First-principles data

Calculations on Sn2VWS8 (C2/m) (uniaxial strain ε = +0.75% along [010]) with DFT-PBEsol yield a longest distance from Sn to its first shell of neighbours of 2.641 Å and a mean transverse strain of -0.179 %.